At the BLYP level, La3Pt4Ge2 (C2/m) shows a density of states within about 0.4 eV of the Fermi energy of 0.674 states/eV per atom.
According to r2SCAN, V$_{\mathrm{Ir}}^{×}$ (site 3 of 3) in tetragonal La$_2$Ir$_4$GaAs$_3$ (P-4m2, No. 115) (supercell of 30 atoms) has a density of states within about 0.4 eV of the Fermi energy of 0.513 states/eV per atom.
At the OFR2 level, Nb$_{\mathrm{Ti}}$ (12-fold site) in trigonal Ti$_2$As (P31m, No. 157) (1/18 substitution) shows a density of states within about 0.4 eV of the Fermi energy of 0.925 states/eV per atom.
According to r²SCAN+D3(BJ)-ATM, Au$_{\mathrm{Cu}}$ in tetragonal Ca$_2$Pt$_3$CuGa$_4$ (P-4m2, No. 115) (1/4 substitution) has a density of states within about 0.4 eV of the Fermi energy of 0.446 states/eV per atom.
According to GAM, A15 Mo$_3$Pt (Pm-3n, No. 223) has a density of states within about 0.4 eV of the Fermi energy of 1.010 states/eV per atom.
According to vdW-DF3-opt1, MgIn2AlSn2 (Ibam) (remark: doubtful) has a density of states within about 0.4 eV of the Fermi energy of 0.345 states/eV per atom.
According to r2SCAN, Re$_{\mathrm{Ta}}$ in trigonal TaB$_2$ (P-3m1, No. 164) (1/18 substitution) has a density of states within about 0.4 eV of the Fermi energy of 0.328 states/eV per atom.
According to TM, Ga substituting for Zn in BaLaAu2Zn2 (P-3m1) (25% Ga) has a density of states within about 0.4 eV of the Fermi energy of 0.764 states/eV per atom.
According to HSE06, La2Cu3Al (P63/mmc) has a density of states within about 0.4 eV of the Fermi energy of 0.388 states/eV per atom.
At the HSE06 level, Ge substituting for Si (next to 8 Nb and 2 Si) in TaNb4Si3 (C2/c) (1 in 12) shows a density of states within about 0.4 eV of the Fermi energy of 0.402 states/eV per atom.
At the PBEsol level, tetragonal Ir$_2$Ni$_4$GaSi (P-4m2, No. 115) shows a density of states within about 0.4 eV of the Fermi energy of 1.022 states/eV per atom, a spin polarization around the Fermi energy of -19.94 % and a largest on-site spin moment of 0.477 μ_B.
According to sX-LDA, V$_{\mathrm{Pd}}^{×}$ in rhombohedral Mg$_4$RhPd$_2$Ag (R-3m, No. 166) (supercell of 32 atoms) has a density of states within about 0.4 eV of the Fermi energy of 0.343 states/eV per atom.
According to PBEsol+SOC, AmO2 (Fm-3m) (remark: doubtful) has a density of states within about 0.4 eV of the Fermi energy of 0.919 states/eV per atom.
According to HISS, ZrCuGe (I4/mmm) has a density of states within about 0.4 eV of the Fermi energy of 0.232 states/eV per atom.
At the PBEsol level, Ta$_{\mathrm{Hf}}$ in cubic HfMoCr$_4$ (F-43m, No. 216) (1/4 substitution) shows a density of states within about 0.4 eV of the Fermi energy of 1.150 states/eV per atom.
According to LDA, vanadium incorporated on the Ti sublattice in ε-Ti$_2$N (25% V substitution) (remark: doubtful: the average over energy may be far from the value at the Fermi level itself, and can even change the other way) has a density of states within about 0.4 eV of the Fermi energy of 0.597 states/eV per atom.
At the r2SCAN level, V$_{\mathrm{Fe}}^{×}$ in tetragonal MgFeRh$_4$Al$_2$ (P4/mmm, No. 123) (supercell of 32 atoms) shows a density of states within about 0.4 eV of the Fermi energy of 0.356 states/eV per atom, a spin polarization around the Fermi energy of -0.91 %, a total spin magnetic moment of the cell of 13.19 μ_B and a largest on-site spin moment of 3.423 μ_B.
According to HSE06, a neutral B interstitial in AgCu4Al3 (Pmma) (32-atom cell) has a density of states within about 0.4 eV of the Fermi energy of 0.172 states/eV per atom.
According to LDA, Pb substituting for Ga in Hf4FeGa (P4/mcc) (1 in 4) has a density of states within about 0.4 eV of the Fermi energy of 1.081 states/eV per atom.
At the r2SCAN level, a neutral Ta vacancy in TaMnPt2 (P4/mmm) (32-atom cell) shows a density of states within about 0.4 eV of the Fermi energy of 0.397 states/eV per atom, a spin polarization around the Fermi energy of -62.29 %, a total spin magnetic moment of the cell of 20.32 μ_B and a largest on-site spin moment of 3.676 μ_B.
According to HSE12s, LaZn5Ga2 (Immm) has a density of states within about 0.4 eV of the Fermi energy of 0.244 states/eV per atom.
At the WC level, Ag$_{\mathrm{Cu}}$ in rhombohedral Mg$_3$Y$_2$Cu (R-3m, No. 166) (1/4 substitution) shows a density of states within about 0.4 eV of the Fermi energy of 0.965 states/eV per atom.
According to HSE06, Ag$_{\mathrm{Au}}^{×}$ in tetragonal AuAgIn (I4mm, No. 107) (supercell of 27 atoms) has a density of states within about 0.4 eV of the Fermi energy of 0.286 states/eV per atom.
At the r²SCAN+rVV10 level, Ni$_{\mathrm{Pd}}$ in monoclinic Sc$_3$Pd$_2$Zn$_7$ (C2/m, No. 12) (1/6 substitution) shows a density of states within about 0.4 eV of the Fermi energy of 0.696 states/eV per atom.